First-principles data

When La6In2CO (space group Fm-3m) is calculated with DFT-r2SCAN, the wavelength at the reflectance minimum is 540 nm and the R$_{min}$ at the reflectivity dip is 47 %. We ran DFT-r2SCAN on AgRhS$_{2}$ (space group R$\bar{3}$m) and found that its electronic band gap at the r2SCAN level without SOC is 0.91 eV. We ran DFT-HSE06 on Cs$_{2}$NpV$_{3}$F$_{12}$ (space group R$\bar{3}$m) and found that its largest magnitude of the magnetisation integrated over one Np-centred atomic sphere is 3.51 Bohr magnetons and its largest magnitude of the magnetisation integrated over one V-centred atomic sphere is 2.02 Bohr magnetons. We ran DFT-r2SCAN on Bi$_{7}$Nb$_{3}$O$_{18}$ (space group P1) and found that its average electron effective mass is 2.60 m_0. When ruthenium-99 Mössbauer spectra of Sc$_{3}$NiRu$_{2}$In$_{3}$ (space group P$\bar{6}$2m) is calculated with DFT-r2SCAN, the Ru isomer shift relative to Ru metal is -0.18 mm/s, the signed quadrupole coupling constant (QCC) of Ru is 0.33 mm/s, the principal EFG component V$_{zz}$ at the Ru site is 4.31 ×10²¹ V/m² and the η$_{Q}$(Ru) is 0.00. When YAgZn$_{10}$ (space group Pmmm) is calculated with DFT-r2SCAN, the plasma frequency ω$_{p}$ is 5.27 eV, the √⟨v_F²⟩ is 7.78 ×10⁵ m/s, the λ × ρ$_{0}$ is 15.0 ×10⁻¹⁶ Ω m², the minimum unscreened plasma frequency is 4.46 eV, the Drude plasma energy (maximum over directions) is 6.46 eV and the ρ$_{0λ}$ along the best axis is 11.2 ×10⁻¹⁶ Ω m². We ran DFT-HSE06 on MnV2(PO4)3 (space group C2/c) and found that its computed band gap is 0.00 eV. When Ba2PdS5U (space group Cmc2_1) is calculated with r2SCAN+rVV10, the V/N is 25.5 Å^3/atom. When Ba$_{2}$Au$_{3}$Zn$_{4}$Bi (space group P$\bar{4}$m2) is calculated with DFT-r2SCAN, the average Bader charge of Ba is 1.32 e, the average Bader charge of Au is -1.02 e, the average Bader charge of Zn is 0.20 e and the average Bader charge of Bi is -0.39 e. When morinite (NaCa$_{2}$Al$_{2}$(PO$_{4}$)$_{2}$(OH)F$_{4}$·2H$_{2}$O) is calculated with DFT-r2SCAN, the average Bader charge of Na is 0.90 e, the average Bader charge of Ca is 1.69 e, the average Bader charge of Al is 2.62 e, the average Bader charge of H is 0.65 e, the average Bader charge of P is 3.88 e and the average Bader charge of O is -1.55 e. When MgAlTiS$_{4}$ (space group Imma) is calculated with DFT-r2SCAN, the average Bader charge of Mg is 1.68 e, the average Bader charge of Al is 2.36 e, the average Bader charge of Ti is 1.75 e and the average Bader charge of S is -1.45 e. When VOF (space group P21/c) is calculated with r2SCAN+U, the electron effective mass m$_{e}$* at 6° from c is 6.1 m_0, the effective electron mass in the b direction is 7.5 m_0 and the m$_{n}$* at 6° to the bc-plane normal is 42 m_0. We ran DFT-r2SCAN on Rb$_{2}$Ni$_{3}$S$_{4}$ (space group P6$_{3}$/mmc) and found that its enthalpy of formation is -0.88 eV atom⁻¹. We ran DFT-r2SCAN on Mg$_{3}$Pd$_{7}$P$_{4}$ (space group C2/m) and found that its V/N is 15.6 Å^3/atom. We ran DFT-r2SCAN on ScCu2Zn2 (space group I4/mmm) and found that its number of electrons in occupied 3d states per Sc atom is 2.0, its occupied Sc 3d band center relative to the Fermi level is -1.87 eV, its number of electrons in occupied 3d states per Cu atom is 9.8, its occupied Cu 3d band center relative to the Fermi level is -3.36 eV, its number of electrons in occupied 3d states per Zn atom is 10 and its occupied Zn 3d band center relative to the Fermi level is -7.55 eV. When RbBiMgSe3 (space group P21/m) is calculated with r2SCAN+rVV10, the number of electrons in occupied 4p states per Rb atom is 6.0, the occupied Rb 4p band center relative to the valence band maximum is -10.43 eV, the number of electrons in occupied 6s states per Bi atom is 2.0, the occupied Bi 6s band center relative to the valence band maximum is -9.78 eV, the number of electrons in occupied 6p states per Bi atom is 2.3 and the number of electrons in occupied 4p states per Se atom is 5.0.